Computed values

La2Sc3S6 (C2/m)
functional: DFT-r2SCAN
hyperbolic window width ΔE: 0.00 eV
chroma C*: 9
CIE 1976 lightness (L*): 38
CIELAB a*: 8
CIE 1976 colour parameter b*: -4
smallest principal plasma frequency ħω_p: 3.60 eV

Li4Pd2GeTe (P-4m2)
functional: r²SCAN+rVV10
hyperbolic window width ΔE: 0.00 eV
chroma C*: 5
CIE 1976 lightness (L*): 65
CIELAB a*: 2
CIE 1976 colour parameter b*: 4
smallest principal plasma frequency ħω_p: 3.47 eV

ThTe2S (Cmcm)
functional: r²SCAN+rVV10
hyperbolic window width ΔE: 0.75 eV
chroma C*: 8
CIE 1976 lightness (L*): 74
CIELAB a*: 0.00
CIE 1976 colour parameter b*: 8
smallest principal plasma frequency ħω_p: 0.34 eV

Ca2Y6BiSe7 (Fm-3m)
functional: DFT-r2SCAN
hyperbolic window width ΔE: 0.00 eV
chroma C*: 13
CIE 1976 lightness (L*): 47
CIELAB a*: 13
CIE 1976 colour parameter b*: -3
smallest principal plasma frequency ħω_p: 2.95 eV

Nb4N5 (I4/m)
functional: DFT-r2SCAN
hyperbolic window width ΔE: 0.67 eV
chroma C*: 20
CIE 1976 lightness (L*): 82
CIELAB a*: -1
CIE 1976 colour parameter b*: 20
smallest principal plasma frequency ħω_p: 2.88 eV

ScSnS2 (R-3m)
functional: r²SCAN+rVV10
hyperbolic window width ΔE: 0.53 eV
chroma C*: 8
CIE 1976 lightness (L*): 60
CIELAB a*: 6
CIE 1976 colour parameter b*: -5
smallest principal plasma frequency ħω_p: 2.11 eV

Co3GeSi5 (P4/nmm)
functional: DFT-r2SCAN
hyperbolic window width ΔE: 0.00 eV
chroma C*: 13
CIE 1976 lightness (L*): 61
CIELAB a*: 3
CIE 1976 colour parameter b*: -12
smallest principal plasma frequency ħω_p: 4.97 eV

LiNiSi (Pnma)
functional: DFT-r2SCAN
hyperbolic window width ΔE: 0.00 eV
chroma C*: 5
CIE 1976 lightness (L*): 80
CIELAB a*: -1
CIE 1976 colour parameter b*: 5
smallest principal plasma frequency ħω_p: 3.91 eV

La2AcPo3 (P-3m1)
functional: DFT-r2SCAN
hyperbolic window width ΔE: 0.00 eV
chroma C*: 22
CIE 1976 lightness (L*): 44
CIELAB a*: 21
CIE 1976 colour parameter b*: -6
smallest principal plasma frequency ħω_p: 4.37 eV

Ca4YIr (I4/m)
functional: DFT-r2SCAN
hyperbolic window width ΔE: 0.00 eV
chroma C*: 14
CIE 1976 lightness (L*): 79
CIELAB a*: 5
CIE 1976 colour parameter b*: 13
smallest principal plasma frequency ħω_p: 2.55 eV

Sn3Sb2Te2 (R-3m)
functional: DFT-r2SCAN
hyperbolic window width ΔE: 0.00 eV
chroma C*: 2
CIE 1976 lightness (L*): 88
CIELAB a*: 0.00
CIE 1976 colour parameter b*: -2
smallest principal plasma frequency ħω_p: 5.40 eV

MgHg2 (P4/nmm)
functional: DFT-r2SCAN
hyperbolic window width ΔE: 0.00 eV
chroma C*: 1
CIE 1976 lightness (L*): 92
CIELAB a*: 0.00
CIE 1976 colour parameter b*: 1
smallest principal plasma frequency ħω_p: 6.13 eV